Computed values

With DFT (PBEsol), we obtain for the (110) surface of rock-salt MgSe (Fm-3m) (5.8 Å film) a conduction band minimum below the vacuum level of 4.42 eV.
With r2SCAN meta-GGA, we obtain for a neutral Se vacancy (site 2 of 3) in a sheet of As2Se3 (30-atom cell) a conduction band minimum below the vacuum level of 4.58 eV.
With r2SCAN meta-GGA, we obtain for the (010) surface of monoclinic Ge<sub>2</sub>SeTe (Cm) (slab thickness = 8.1 Å) a conduction band minimum below the vacuum level of 4.10 eV.
Calculations on the (11-20) surface of trigonal indium gallium phosphide (InGaP<sub>2</sub>) (P3m1) (slab thickness = 6.0 Å) with DFT (PBEsol) yield a conduction band minimum below the vacuum level of 4.50 eV.